DFT results

Within r²SCAN+rVV10, Tl2MgSiSe4 (I-42m) is found to have a density ρ of 6.15 g cm⁻³, an energy above the convex hull of competing phases of -1 meV/atom and a cohesive energy of 3.55 eV atom⁻¹.
Within r²SCAN+U, LiCo3O5 (Cm) is found to have a computed direct band gap of 2.08 eV.
Within at 0 K, r²SCAN, F4 Li1 O1 Ta1 (#9) is found to have a max. clamped EO coefficient r_ij of 127.96 pm/V, a constant-strain EO figure of merit n³r in the most favorable direction of 784.2 pm/V and a highest ratio of constant-strain n³r to relative permittivity along the field of 16.87 pm/V.
Pt1 Sc1 Y1 (#62) was studied in DFT (PBE), where its density ρ equals 8.01 g cm⁻³, its energy above the convex hull of competing phases equals -35 meV/atom, its cohesive energy equals 5.61 eV atom⁻¹ and its DOS at E_F equals 1.02 per eV per atom.
Within DFT (r2SCAN), Ba2 F2 Mn2 P1 Sb1 (#99) is found to have a heat of formation of -2.1 eV atom⁻¹.
Within DFT (r2SCAN), Ga1 O6 Rh1 Zn3 (#160) is found to have a density ρ of 6.27 g cm⁻³, an energy above the convex hull of competing phases of 32 meV/atom and a cohesive energy of 4.27 eV atom⁻¹.
Within PBEsol, harmonic, Si1 Tc1 Y1 (#129) (element: Y) is found to have an Y RMS thermal displacement per Cartesian direction at 298 K from PBEsol of 0.091 Å.
Within r²SCAN+rVV10, jacutingaite-type HgPd2Se3 is found to have a spectrally averaged (700–1350 nm) volume-normalised absorption of a small nanosphere in water of 4.3 μm² per μm³ and a spectrally averaged (400–700 nm) volume-normalised absorption of a small nanosphere in water of 14.2 μm² per μm³.
Within DFT (r2SCAN), As2 Ba1 Cd1 K2 (#26) is found to have a magnetic moment per atom of 0.0 μB/atom.
Ba1 Pd1 S2 (#63) was studied in DFT (r2SCAN), where its heat of formation equals -1.4 eV atom⁻¹.
Within DFT (r2SCAN), In2 Li3 Pb1 (#164) is found to have a magnetic moment per atom of 0.0 μB/atom.
B1 N1 Nb2 (#63) was studied in PBEsol, fully quasi-harmonic, where its fully quasi-harmonic average linear thermal expansivity at 300 K using the PBEsol functional equals 5.9 10⁻⁶/K.